Simulation summary

Task: estimate the DFT-r2SCAN result for intermetallic Hf2MnAl (P4/mmm, no. 123).
Answer: avg. Bader charge (Hf) 1.02 e, avg. Bader charge (Mn) -1.18 e and avg. Bader charge (Al) -0.85 e

Q: What does r2SCAN+rVV10 give for C16H12Cl2CoN8 (P-1, no. 2)?
A: The elastic tensor component C24 is 0.4 GPa, the elastic tensor component C25 is 1.1 GPa, the elastic tensor component C26 is -8.7 GPa, the elastic tensor component C34 is 0.4 GPa, the elastic tensor component C35 is 6.3 GPa and the elastic tensor component C36 is 0.4 GPa.